DFT results

## N on Si's site with added H near the interface of pseudomorphic Si0.75Ge0.25 on Si(001), 7.2 Å from interface 1 on the Si side
HISS results
remark: one site in one model; shallow levels aren't counted
stable charge state for EF from EV to EC in Si0.75Ge0.25: 0.00 e

## V_O near the SiO2/Si0.75Ge0.25(001) interface, Si0.75Ge0.25 strained to Si, depth in a-SiO2 = 5.6 Å, relative to interface 1
HISS results
remark: one site in one model; shallow levels aren't counted
stable charge state for EF from EV to EC in Si0.75Ge0.25: 0.00 e